Q: What does r2SCAN with HSE06 band edges give for F on S's site in zinc-blende CdS [F-43m] (in the growth that favours it most) (remark: further charges may be stable)?
A: The formation energy (charge +1, Fermi level at VBM) is -0.67 eV and the formation energy (charge 0, Fermi level at VBM) is 1.41 eV.